Compound & Symmetry & Case & Method & Remark & Result \\
\hline
Ba3Ga4 & Immm & - & r²SCAN, intrinsic part, bands filled at 300 K & without its moments & σ_SH (r2SCAN, spin ∥ spin current) 139 ħ/e S/cm; spin Hall conductivity σ_SH from the r2SCAN meta-GGA 148 ħ/e S/cm \\
BaCr2O4 & Pmmn & (010) surface & r²SCAN & - & work function Φ 1.7 eV \\
orthorhombic CZGS & - & temperature: 600, bands: hse06, carriers: holes, doping: 19 & strained cells' levels (r²SCAN, without spin-orbit coupling) & - & deformation potential E_def of the valence band 1.9 eV \\
2H-molybdenum ditelluride & P63/mmc & - & HSE06 & - & conduction-band DOS effective mass from HSE06 1.74 m₀; n-type Fermi surface complexity factor N_v*K* from HSE06 6; smallest principal electron effective mass (HSE06) 0.52 m₀; HSE06 electron effective mass along the heaviest direction 0.53 m₀; minimum vertical separation between the two lowest conduction bands near the CBM (HSE06) 0.06 eV; assured N_v*K* for electrons (HSE06) 6 \\
MgZn2S3 & Cmc21 & - & HSE06 & - & a-axis lattice thermal conductivity at 300 K (BTE, HSE06) 14.44 W/(m·K); HSE06 phonon thermal conductivity in the b direction at 300 K from Boltzmann transport theory 15.37 W/(m·K); BTE-predicted c-direction phonon thermal conductivity κ_ph at 300 K in HSE06 16.73 W/(m·K); cutoff MFP giving half of the total lattice thermal conductivity at 300 K by the BTE with the HSE06 hybrid functional 288.1 nm; average isotopically pure lattice thermal conductivity at 300 K (BTE, HSE06) 15.96 W/(m·K); four-phonon scattering fraction for heat-carrying phonons at 300 K (BTE, HSE06) 9.4 % \\
RbMoO(PO4)Cl & P4/nmm & - & Boltzmann equation in r²SCAN+U & - & average phonon linewidth-to-frequency ratio at 300 K from the Boltzmann transport equation with r2SCAN+U 13.9 % \\
Rb3Au3As2 & R-3m & - & PBEsol, with HSE06's band energies & - & acoustic-phonon share of the inverse hole mobility 1/μ_h (nearest 5%) 5 %; momentum relaxation time τ_m for holes 4 fs; c-axis hole mobility (tetragonal, trigonal or hexagonal crystal) 11 cm2/V·s; hole mobility μ_h along the most favorable axis, calculated with full matrix elements 11 cm2/V·s; magnitude of the Seebeck coefficient at a hole concentration of 10¹⁸ cm⁻³ in that model 580 μV/K; hole density-of-states effective mass (HSE06 bands) 2.94 m₀ \\
Ti2NCl2 MXene & - & - & rev-vdW-DF2 & - & density ρ 3.96 g/cm³; decomposition energy (negative if stable) -40 meV/atom; electronic density of states at the Fermi level N(E_F) 0.33 per eV per atom \\